Computed values

Crystal; Case; Functional; Remark; K electron valley energy relative to the conduction band bottom in the undoped host [eV]; Variation with doping of Ec,K − E_CBM [eV]
2H-MoS2 (P63/mmc) with Cl on 6.25% of the S sites (2.3×10²¹ cm⁻³); bulk layered crystal, periodic array of neutral dopants, at the undoped r2SCAN+rVV10 lattice, site symmetry 3m, no spin-orbit coupling; r2SCAN on r2SCAN+rVV10 geometries; "not checked against measurements; another form is close in energy, and other methods may prefer it; its carriers are neither clearly free nor bound"; 0.064; 0.124